## NiRu [Pm-3m], on the lattice of NiFe
r2SCAN results
magnetization M: 0.00 μB/atom

## TiIr2 [Pnma]
HSE06 results
average DOS within approximately ±0.4 eV of the Fermi level: 0.438 states/eV per atom
isotropic shear modulus μ (Hill approximation): 155.6 GPa
Hill-averaged Young's modulus: 397.4 GPa
relative energy E$_{rel}$ (reference: Cmmm structure): 53.53 meV/atom
ν$_{H}$: 0.277
aggregate compressional wave velocity V$_{P}$: 5.503 km s⁻¹

## Hf$_{2}$Mn$_{3}$Ga [No. 166], pressure: 10 GPa
r2SCAN results
volume per atom: 13.6 Å^3/atom

## KNdO$_{2}$ [No. 166], biaxial ε$_{∥}$ = +1.5%, (10$\bar{1}$0) plane
MS-PBEl results
maximum site-projected spin moment: 2.649 μB

## Ni$_{2}$Ag$_{4}$Cu$_{3}$Sn$_{3}$ [No. 156]
PET-OMat-S (machine-learned potential) results
volume per atom: 16.4 Å^3/atom

## LiHf2Cl6 [P-31m], at 0.5 GPa
r2SCAN results
volume per atom: 21.3 Å^3/atom

## HgN$_{2}$ [No. 12]
HSE06 results
theoretical smallest direct gap: 1.512 eV

## ScAl6GaP8 [P3m1]
r2SCAN results
enthalpy of formation: -0.74 eV per atom